Computed values

We ran PBEsol on the band of the Hf-Cl stretch of Cl bonded to Hf (one mode per cell) at the reacting site after the step O-HfCl3* + H → O-HfCl2* + HCl (earlier: HfCl4 binds at O-H and loses Cl as HCl) on SiO2(101) (α-cristobalite, 4.9 single silanols/nm²) (computational cell 1.6 nm² in area) (remark: not checked against measurements; the product may have lower forms; less sure, as it couples to atoms that were held) and found that its out-of-plane IR intensity per cell is 5.5 km/mol.

When the band of the Hf-O stretch of OH bonded to Hf (mixed with the motion of the slab's own bonds; one mode per cell) at the reacting site before the step O-H* + Ru(EtCp)(dmpd) → O-Ru(EtCp)* + Hdmpd (dmpd = 2,4-dimethylpentadienyl) on hydroxylated (-111) surface of monoclinic HfO2 with 2.3 terminal OH/nm² and 2.3 bridging OH/nm² (computational cell 1.3 nm² in area) is calculated with r²SCAN+rVV10 (remark: not checked against measurements; less sure, as it couples to atoms that were held), the out-of-plane IR intensity per cell is 2.5 km/mol.

We ran PBEsol on the band of the rock of NH2 bonded to Si (one mode per cell) at the reacting site before the step N-HfCl2(NH2)* + NH3 → N-HfCl(NH2)2* + HCl (earlier: HfCl4 binds at N-H and loses Cl as HCl, then NH3 replaces the grafted group's Cl with NH2, releasing HCl) on β-Si3N4(0001) with 6.0 NH2 and 6.0 NH per nm² (1.5 nm² cell) (remark: not checked against measurements; less sure, as it couples to atoms that were held) and found that its out-of-plane IR intensity per cell is 0.0 km/mol.

When the band of the Mo-Cl stretch of Cl bonded to Mo and W (one mode per cell) at the reacting site after the step MoCl4* → MoCl3* + Cl* (earlier: MoCl5 dissociates at its bond to Cl) on clean (110) surface of tungsten (computational cell 1.1 nm² in area) is calculated with rev-vdW-DF2 (remark: not checked against measurements; the product may have lower forms), the out-of-plane IR intensity per cell is 2.0 km/mol.

When the band of the bend of SiH bonded to three Si (2 modes per cell) at the reacting site after the step AsH3(g) → AsH2* + H* (at an adatom and the nearest rest atom (bare Si and bare Si)) on clean Si(111)-2×2 with adatoms (1.5 nm² cell) is calculated with PBEsol (remark: not checked against measurements; the product may have lower forms), the out-of-plane IR intensity per cell is 0.0 km/mol.

When the band of the rock of CH3 bonded to N (the 2nd highest in wavenumber of 4 such; one mode per cell) at the reacting site after the step SiMe3(NMe2) → SiMe3* + NMe2* on clean (110) surface of copper (computational cell 1.1 nm² in area) is calculated with PBEsol (remark: not checked against measurements; the product may have lower forms), the out-of-plane IR intensity per cell is 0.0 km/mol.

When the band of the symmetric N-C stretch of CH3 bonded to N (4 modes per cell) at the reacting site after the step Hf(NMe2)4 → Hf(NMe2)3* + NMe2* on clean (111) surface of iridium (computational cell 1.0 nm² in area) is calculated with r²SCAN+rVV10 (remark: not checked against measurements; the product may have lower forms), the out-of-plane IR intensity per cell is 50 km/mol.

When the band of the up-and-down vibration of H bonded to three Mo (mixed with the in-plane vibration of H bonded to three Mo; one mode per cell) at the reacting site after the step BH3 → BH2* + H* on clean (110) surface of molybdenum (computational cell 1.1 nm² in area) is calculated with rev-vdW-DF2 (remark: not checked against measurements; the product may have lower forms), the out-of-plane IR intensity per cell is 0.6 km/mol.

When the band of the C-C stretch of CH bonded to two C and Ru (mixed with the bend of CH bonded to two C and Ru; the highest in wavenumber of 4 such; 4 modes per cell) at the reacting site after the step RuCp2 → C10H9Ru* + H* (RuCp2 dissociates at a C-H bond of a ring) on clean (0001) surface of ruthenium (computational cell 1.0 nm² in area) is calculated with r²SCAN+rVV10 (remark: not checked against measurements; the product may have lower forms), the out-of-plane IR intensity per cell is 0.1 km/mol.